Calculated properties

| Crystal | Space group | experimental value | Method | Result |
|---|---|---|---|---|
| Mg2ZnO3 | P-3m1 | - | r²SCAN+rVV10 | shear modulus of elasticity 107 GPa; modulus of elasticity 269 GPa |
| PbCdS2 | Fd-3m | - | r2SCAN meta-GGA | r2SCAN electronic dielectric constant 10.46 |
| CsPrTe2 | R-3m | - | r²SCAN+rVV10 | m_e* 0.48 m₀ |
| zinc diphosphide | P41212 | density 3.51 g/cm³ (tetragonal) | r²SCAN+rVV10 | density 3.63 g/cm³; E_compound − E_competing phases -107 meV per atom; cohesive energy 3.24 eV/atom |